tetragonal Mn4RhCo3 (space group I4/mmm), (1 0 0) facet, 4.0 Å thick film; BEEF-vdW (remark: doubtful: it includes the strain energy of another functional's geometry); surface energy: 2.25 J/m²
tetragonal BaIrRhP2 (space group I-4m2), (1 0 0) facet, 3.9 Å thick film; r2SCAN meta-GGA (remark: doubtful: the cells may differ in a second way, such as a distortion that only some of them made, so their differences needn't come from the stated change); surface energy: 1.13 J/m²
hexagonal CaCuAs (space group P-6m2), (11-20) facet, 6.1 Å thick film; DFT (PBEsol); surface energy: 1.15 J/m²
hexagonal Au3Zn (space group P-6m2), (11-20) facet, 8.7 Å thick film; r2SCAN+SOC (remark: doubtful: it includes the strain energy of another functional's geometry); surface energy: 0.93 J/m²
monoclinic Hf5TiN5 (space group C2/m), (1 0 0) facet, 14.1 Å thick film; r2SCAN+SOC (remark: doubtful: it includes the strain energy of another functional's geometry); surface energy: 2.99 J/m²
RuAsSe (space group P21), (100) surface, 11.2 Å film; DFT-LDA (remark: doubtful: it includes the strain energy of another functional's geometry); surface energy: 1.14 J/m²
monoclinic FeNi3P2 (space group C2/c), (0 0 1) facet, 10.3 Å thick film; DFT (PBEsol); surface energy: 1.77 J/m²
hexagonal Y3Rh2NiIn3 (space group P-62m), (10-10) facet, 6.4 Å thick film; DFT (PBEsol); surface energy: 1.49 J/m²
GaAl4P4As (space group Imm2), (100) surface, 7.8 Å film; DFT-LDA (remark: doubtful: it includes the strain energy of another functional's geometry); surface energy: 1.02 J/m²
tetragonal ordered Sn0.5Ge0.5O2 (space group I4_1md), (1 0 0) facet, 9.8 Å thick film; SevenNet-l3i5+D3(BJ) (machine-learned potential); surface energy: 1.16 J/m²
orthorhombic silver antimony disulfide (AgSbS2) (space group Pnma), (1 0 0) facet, 6.2 Å thick film; r2SCAN+SOC (remark: doubtful: it includes the strain energy of another functional's geometry); surface energy: 0.39 J/m²
rhombohedral InGaAl3Sb5 (space group R3m), (11-20) facet, 4.4 Å thick film; HSE06 hybrid DFT; surface energy: 0.44 J/m²
monoclinic CaIrB (space group C2/m), (1 0 0) facet, 10.4 Å thick film; HSE06 hybrid DFT (remark: doubtful: it includes the strain energy of another functional's geometry); surface energy: 1.90 J/m²
cubic NaPbIrH6 (space group F-43m), (1 1 0) facet, 10.4 Å thick film; DFT-LDA (remark: doubtful: it includes the strain energy of another functional's geometry); surface energy: 0.32 J/m²
tetragonal MgZrN2 (space group I4_1/amd), (1 0 1) facet, 8.0 Å thick film; r2SCAN meta-GGA; surface energy: 1.66 J/m²
tetragonal TiTaNiAu (space group P4mm), (1 1 0) facet, 4.5 Å thick film; r2SCAN meta-GGA; surface energy: 2.03 J/m²
MgYPd4Sn2 (space group R-3m), (11-20) surface, 9.2 Å film; r2SCAN meta-GGA; surface energy: 1.03 J/m²
rhombohedral Sc2InSe (space group R-3m), (11-20) facet, 3.6 Å thick film; SevenNet-0 (machine-learned potential); surface energy: 0.96 J/m²
hexagonal HNiOCl (space group P6_3mc), (11-20) facet, 5.0 Å thick film; HISS (remark: doubtful: it includes the strain energy of another functional's geometry); surface energy: 0.47 J/m²
PbSnSTe (space group Cm), (010) surface, 4.3 Å film; DFT-LDA (remark: doubtful: it includes the strain energy of another functional's geometry); surface energy: 0.37 J/m²
trigonal TaAlN2 (space group P3m1), (11-20) facet, 6.2 Å thick film; DFT (PBEsol); surface energy: 1.41 J/m²
orthorhombic MgZrNi2 (space group Amm2), (0 1 0) facet, 5.0 Å thick film; r2SCAN meta-GGA; surface energy: 1.76 J/m²
monoclinic Rb2CaSn2Se4 (space group C2/m), (0 1 0) facet, 8.3 Å thick film; DFT (PBEsol); surface energy: 0.33 J/m²
kotulskite (PdTe) (space group P63/mmc), (11-20) surface, 8.3 Å film; HSE06 hybrid DFT (remark: doubtful: it includes the strain energy of another functional's geometry); surface energy: 0.45 J/m²